{"compound": "PtCrSnO6", "space_group": "P42nm", "method": "r2SCAN", "average phonon frequency [cm^-1]": 404, "θD (from mean phonon frequency) [K]": 774, "largest phonon band gap [cm^-1]": 46, "vibrational zero-point energy [meV/atom]": 75.1, "specific heat capacity at constant volume cV (T = 298 K) [kJ/(kg K)]": 0.350}
{"compound": "Bi4Ir6O19", "space_group": "I23", "method": "r2SCAN", "average phonon frequency [cm^-1]": 338, "θD (from mean phonon frequency) [K]": 648, "largest phonon band gap [cm^-1]": 127, "vibrational zero-point energy [meV/atom]": 62.8, "specific heat capacity at constant volume cV (T = 298 K) [kJ/(kg K)]": 0.245}
{"compound": "NiAlCrO4", "space_group": "P4122", "method": "r2SCAN+U", "average frequency weighted by the Ni partial VDOS [cm^-1]": 240, "average frequency weighted by the Al partial VDOS [cm^-1]": 451, "average frequency weighted by the Cr partial VDOS [cm^-1]": 327, "average frequency weighted by the O partial VDOS [cm^-1]": 497}
{"compound": "Li3Gd(BO3)2", "space_group": "P21/c", "method": "r2SCAN", "average frequency weighted by the Li partial VDOS [cm^-1]": 429, "average frequency weighted by the Gd partial VDOS [cm^-1]": 138, "average frequency weighted by the B partial VDOS [cm^-1]": 900, "average frequency weighted by the O partial VDOS [cm^-1]": 484}